DFT results

GGA-PBEsol predicts that Y substituting for Ir in IrO2 [P42/mnm] (1 in 8) has a near-Fermi-level density of states (DOS, window half-width ≈ 0.4 eV) of 0.514 states/eV per atom.

r²SCAN predicts that a neutral Au-on-Cu antisite (Au$_{Cu}$) in Au4 Cu1 [I4/mmm] (25-atom simulation cell) (remark: doubtful) has a near-Fermi-level density of states (DOS, window half-width ≈ 0.4 eV) of 0.248 states/eV per atom.

r²SCAN predicts that V2WNi [P4/mmm] has a near-Fermi-level density of states (DOS, window half-width ≈ 0.4 eV) of 1.142 states/eV per atom.

HSE gives a Hf dopant on a Ni site (Hf$_{Ni}$) (14-fold site) in Ni4 Ti3 [R-3] (substitution level 1/16) a near-Fermi-level density of states (DOS, window half-width ≈ 0.4 eV) of 0.590 states/eV per atom.